Computed values

r²SCAN+rVV10 gives the clean Mo(211) surface after uptake of 4.1 N atoms/nm² (periodic surface cell, 0.97 nm² in area) (remark: a rebuilt layer, which a real surface needn't reach; r2SCAN+rVV10's magnetism here may be an artefact) a pre-modification mean Bader charge of surface Mo that becomes bonded to 1 added N of -0.02 e, an avg. Bader partial charge, surface Mo carrying 1 added N, after modification of 0.33 e, an avg. Mo-Mo back bond length, surface before modification, intact bonds, surface Mo with 1 added N of 2.690 Å and a post-modification average Mo–Mo back-bond distance (unbroken bonds) at surface Mo sites with 1 added N of 2.738 Å.